Computed values

r2SCAN+rVV10 gives trigonal PdCo2PtSn2 (P3m1, no. 156) a near-Fermi-level density of states (DOS, window half-width ≈ 0.2 eV) of 0.410 states/eV per atom, a spin polarization near the Fermi level of -30.44 % and a highest spin magnetic moment among all atomic sites of 1.749 μB.
DFT (PBEsol) gives SrMgPd2Cd (I-4m2) an incompressibility of 68 GPa.
DFT (PBEsol) predicts that tetragonal Y2NbVO8 (I-4m2, no. 119) has a ΔEf of -3.11 eV atom⁻¹.
DFT (PBEsol) predicts that cubic CsNaMnH6 (F-43m, no. 216) has a softest optical mode frequency at q = 0 (negative if unstable) of -346.8 1/cm.
DFT (LDA) gives hexagonal SnSSe (P63mc, no. 186) ((0001) biaxial strain, ε = +1%) (remark: without LO-TO splitting) a maximum zone-center phonon frequency (no LO-TO splitting) of 314 1/cm.
PET-OMAD-S+D3(BJ) (machine-learned potential) predicts that orthorhombic GaSc2N3 (Cmcm, no. 63) ((100) biaxial strain, ε = +3%) has a strain energy of 17.57 meV atom⁻¹ and an average in-plane stress (tensile positive) of 7.657 GPa.
DFT (LDA) gives tetragonal Zr9Pd11 (I4/m, no. 87) a near-Fermi-level density of states (DOS, window half-width ≈ 0.4 eV) of 0.899 states/eV per atom.
DFT (PBEsol) gives trigonal BaSrLi2P2 (P-3m1, no. 164) an average volume per atom of 23.0 Å³/atom.